Simulation summary

crystal; symmetry; system; theory; remark; result
initially bare monoclinic WO3(001), after replacing 1.8 O per nm² by 2 Cl each; -; 1.08 nm² cell; RPBE//r2SCAN+rVV10; -; ΔE_vac vs. the unmodified surface (referenced to the potential deep in the slab) 0.39 eV
ZnO; -; Li–S complex (Li_Zn–S_O), lowest formation energy configuration for each q; DD-r2SCAN; not checked against measurements; "lowest principal elastic dipole moment at charge +1 and E_F = E_v (positive sign: defect expands the lattice) 3.5 eV; elastic dipole tensor, middle principal component, q = +1, E_F at VBM, positive if the defect expands the lattice 12.3 eV; highest principal component of the elastic dipole tensor, P_max (charge state +1, Fermi level at the valence band maximum, positive for expansion of the host) 16.3 eV"
short-circuited Pt(001)/BaTiO3(001)/Pt(001) capacitor with a tetragonal P4mm film; -; 17 cation planes thick, ending in BaO, fcc Pt strained to fit the film, abrupt single-domain model, with Pb in place of all the outermost cations at its top interface, at the top electrode; RPBE on r2SCAN+rVV10 geometries; "the same calculation in r2SCAN+rVV10 missed its lab check; includes any change in the interface's bonding"; n-type SBH difference between polarization states (away from minus toward the electrode) 0.26 eV
vacancy on an O site near the interface of nitrided SiO2 with Si(001); -; at a depth of 1.1 Å in amorphous SiO2 from interface 1, 2-fold coordinated by Si; HSE06; "one site in one model; this method missed its lab check"; Fermi contact coupling of 29Si at the atom carrying the most spin, charge state +1 -1068.3 MHz
SiO2; P3121; alpha-quartz form, pure shear stress on (0001) along [-12-10], cell otherwise relaxed; HSE06 on r2SCAN geometries; "the indices depend on the axes' setting, which may be turned 180° about c from the usual one; past the first instability in r2SCAN; on a coarse k-mesh that may miss the band edges"; band gap (at r2SCAN's first peak of stress) 7.41 eV
the gas-phase oxidative addition PtCl2(CO)2 + H2S → PtH(SH)Cl2(CO)2; -; -; ωB97M-V//ωB97X-D3(BJ); -; "Eckart-barrier tunneling enhancement factor at the highest saddle point at 100 °C 1.6; Eckart-barrier tunneling enhancement factor at the highest saddle point at 200 °C 1.3; Eckart-barrier tunneling enhancement factor at the highest saddle point at 300 °C 1.2; Eckart-barrier tunneling enhancement factor at the highest saddle point at 400 °C 1.1"
amorphous Al2O3 film on amorphous In3GaZn2O8; -; "Ga atom (bonded to 3 O at 1.83 to 1.90 Å and 1 N at 1.91 Å; bonded to the added N; 0.4 Å into the amorphous In3GaZn2O8 from the interface) at an O vacancy with added NH (charge 0; 1.1 Å into the amorphous In3GaZn2O8 from the interface) in a stack"; r2SCAN ΔSCF on HSE06 geometries; "atoms' shifts narrowly missed their lab check; one small model of the interface"; E_B − ⟨E_B⟩ for Ga 2p (average taken inside the amorphous In3GaZn2O8 without the defect) -0.29 eV
β-phase Ga2O3 (C2/m) at a doping level of 1.6×10²¹ cm⁻³ (P substituting for 4.17% of the Ga atoms); -; periodic array of neutral dopants, site beside 4 O, at the undoped r2SCAN lattice, second-lowest competing form, site symmetry m; r2SCAN; not checked against measurements; "energy relative to the preferred form with site symmetry m 0.26 eV; mean nearest-neighbour distance of phosphorus 1.982 angstrom; shortest nearest-neighbour bond length at the phosphorus atom 1.593 angstrom; longest P nearest-neighbor bond length 3.085 angstrom; distance of P from the ideal lattice position 1.10 angstrom"
monoclinic HfO2; P21/c; Si–Ti complex (Si_Hf–Ti_Hf), lowest formation energy configuration for each q; HSE06; "the supercell may bias an open shell's anisotropy; not checked against measurements"; "lowest principal elastic dipole moment at charge -1 and E_F = E_v (positive sign: defect expands the lattice) -9.4 eV; elastic dipole tensor, middle principal component, q = -1, E_F at VBM, positive if the defect expands the lattice -1.4 eV; highest principal component of the elastic dipole tensor, P_max (charge state -1, Fermi level at the valence band maximum, positive for expansion of the host) 4.7 eV"
silicon at the Σ13 (431)[-111] symmetric tilt boundary of body-centered cubic W; -; A = 1.02 nm² per solute; r2SCAN; only its sign was checked against measurements; "Rice-Wang embrittlement energy per solute atom, signed negative for embrittlers and positive for cohesion enhancers, solute at its lowest-energy site on either fracture surface -1.05 eV; change in the Griffith work of interfacial separation due to the solute (most stable site on either fracture surface) -0.16 J/m2"
T-phase (P42/nmc) ZrO2 (101) film with 6 layers of metal ions and vacuum on both sides; -; indexed with a = 3.6 Å, b = 3.6 Å, c = 5.2 Å, no adsorbates, Sm-doped in the second cation layer, 2 Sm on Zr sites and 1 O vacancy per 45 Å² cell; r2SCAN on r2SCAN+rVV10 geometries; not checked against measurements; "samarium dissolution energy (bixbyite Sm2O3 in, monoclinic ZrO2 out) -0.573 eV per Sm; Δ(E_vac,near − E_vac,far) on doping (faces near to and far from the dopants) -1.14 eV"
TiAl; P4/mmm; (101) cleavage, L1₀ structure; r2SCAN; "this method missed its lab check; r2SCAN probably overstates the clean faces' magnetism; leaves out plastic flow and lattice trapping"; "Griffith K_Ic for the least tough crack-front direction 0.91 MPa m^0.5; Griffith fracture toughness K_Ic (max. over crack front orientations) 0.98 MPa m^0.5"
SiC; P63mc; N_i at the Si-terminated core of the 90° Shockley partial of a basal-plane dislocation, 4H polytype, Burgers vector 1/3⟨1-100⟩, line along ⟨11-20⟩, glide plane (0001), core structure: glide set, with the double-period reconstruction, one defect per 12.3 Å of line; HSE06 on r2SCAN geometries; the same calculation in r2SCAN missed its lab check in Si; "defect–dislocation interaction energy, attraction counted as positive, Fermi energy 0.6 eV above the valence band edge 3.84 eV; defect–dislocation interaction energy, attraction counted as positive, Fermi energy 2.91 eV above the valence band edge 2.96 eV"
α-Al2O3; R-3c; Re on Al's site, charge +2, spin 1, about C1 symmetry, nucleus: O with 1 Re at 1.90 Å and 3 Al at 1.90 to 2.11 Å, 1.9 Å from the atom with the most spin; DD-PBE0 on HSE06 geometries; the sign means little, as η is near 1; ¹⁷O nuclear quadrupole coupling e²Qq/h 3.08 MHz
bare Ru(0001); -; "band of the C-H stretch of CH3 bonded to Si (the higher in wavenumber of 2 such; one mode per cell) at the reacting site after the step SiMe3* → SiMe2* + Me* (earlier: SiMe3(NMe2) dissociates at its bond to NMe2), 1.0 nm² cell"; rev-vdW-DF2; "such values missed their lab check in r2SCAN+rVV10; the product may have lower forms"; wave number (harmonic) 2931 cm-1
In+Y co-substituted AlN in the zinc blende structure (cation site fractions: In 16.7%, Y 16.7%); -; relaxed lattice parameters and positions (zero stress), one Al32In8Y8N48 SQS, no configurational averaging; r2SCAN+rVV10; -; V per cation 24.45 Å³